Simulation summary

| Crystal | Space group | Functional | Result |
|---|---|---|---|
| ZrTi<sub>2</sub>Co<sub>2</sub> intermetallic | Cmc2<sub>1</sub>, no. 36 | r2SCAN | total magnetic moment per atom 0.00 Bohr magnetons per atom |
| Li8Ta2O9 | P-1 | r2SCAN | hydrostatic pressure coefficient of the energy gap 11.6 meV/GPa; theoretical volume deformation potential of the band gap a<sub>V</sub> -1.26 eV; theoretical a<sub>V</sub> (lowest direct gap) -1.04 eV; bulk modulus 108 GPa |
| CaCu2ZnGa | Imm2 | r2SCAN | reflectance at 450 nm 65 %; reflectance at 550 nm 76 %; reflectance at 633 nm 75 %; reflectance at 650 nm 74 % |
| Hf2VTe4 | C2/m | r2SCAN+rVV10 | logarithmic volume derivative of the magnetic moment 1.34; bulk modulus 60.5 GPa |
| La<sub>3</sub>BC<sub>3</sub> | Cmcm, no. 63 | r2SCAN | La 5d contribution to N(E<sub>F</sub>) in states per eV per La atom 0.056; La 4f contribution to N(E<sub>F</sub>) in states per eV per La atom 0.003; B 2p contribution to N(E<sub>F</sub>) in states per eV per B atom 0.001; C 2p contribution to N(E<sub>F</sub>) in states per eV per C atom 0.036 |
| Sr<sub>5</sub>Cr<sub>3</sub>O<sub>12</sub>F | P6<sub>3</sub>, no. 173 | r2SCAN+U | V/N 15.2 Å³/atom |
| Cs2Pb(TeO3)2 | R-3m | r2SCAN + SOC | spin-splitting energy ΔE (VB) 0.00 meV; spin-splitting parameter α of the valence band 0.00 eV Å; spin splitting of the conduction band 0.00 meV; spin-splitting parameter α of the conduction band 0.00 eV Å |
| Y<sub>4</sub>AsP<sub>2</sub>S | P2/m, no. 10 | r2SCAN | ρλ product along the least favorable axis 26.3 ×10⁻¹⁶ Ω m² |